Calculations on Nb12GaSn3 in Pmmm with DFT (r2SCAN) yield a net spin moment of 0.00 μ_B/atom. Calculations on the (10-1) La2NiRhO6 surface in P21/c with DFT (r2SCAN) yield a surface energy per unit area of 1.37 J m-2. Calculations on MgAgGa in Immm with DFT (r2SCAN) yield a shear modulus of elasticity of 24 GPa and a Young's modulus of 65 GPa. Calculations on LiBaP in P63/mmc with a model fitted to full electron-phonon transport (PBEsol, on bands fitted to HSE06's) yield a peak directionally averaged thermoelectric power factor for electrons, predicted by a model fit to full matrix elements of 14 μW/(cm K²).